Simulation summary

1. unsupported 6-cation-layer ZrO2 (101) slab cleaved from the tetragonal P42/nmc phase, Gd one cation layer below the outermost, 2 Gd-for-Zr substitution and 1 missing O per 45 Å² cell, nothing adsorbed, axes of the 3.6 × 3.6 × 5.2 Å cell: PBEsol on r2SCAN+rVV10 geometries (remark: the same calculation in r2SCAN+rVV10 missed its lab check; the doped film is only metastable with the dopants in the middle) energy of segregation from the middle of the film (negative if exothermic) -0.398 eV per Gd
2. unsupported 6-cation-layer HfO2 (101) slab cleaved from the tetragonal P42/nmc phase, Miller indices based on a 3.6 × 3.6 × 5.2 Å unit cell, unpassivated, 2 Gd_Hf + 1 V_O per 45 Å² cell, Gd in the surface cation layer: LDA on r2SCAN+rVV10 geometries (remark: the same calculation in r2SCAN+rVV10 missed its lab check; the doped film is only metastable; the doped film is only metastable with the dopants in the middle) energy of segregation from the middle of the film (negative if exothermic) -0.691 eV per Gd